Simulation summary

compound; space group; case; theory; remark; nH(295 K) from the magnitude of the mean Hall coefficient [×10²² cm⁻³]; ratio of Hall mobility to mean free path (in nm) at 295 K [cm2/V·s]
bcc W; -; r²SCAN geometry; r²SCAN+SOC + Boltzmann transport with a constant mean free path; "the same calculation in r2SCAN missed its lab check; the mean Hall coefficient's sign depends on the scattering that is assumed"; 121; 0.0502
CaPtCd; Pnma, #62; relaxed using the r2SCAN functional, b the shortest axis and c the longest; PBEsol + Boltzmann transport with a constant mean free path; the same calculation in r2SCAN missed its lab check; 4.24; 0.843